{"formula": "zinc-blende gallium arsenide", "case": "zinc–vacancy defect pair (Zn_Ga–Va_As), spin-1/2 center with charge +1, near-Cs symmetry", "xc": "DFT-HSE06", "remark": "this charge is never the stable one", "total spin population on the As atoms [electrons]": 0.25, "total spin population on the Ga atoms [electrons]": 0.70, "total spin population on the Zn atoms [electrons]": 0.04}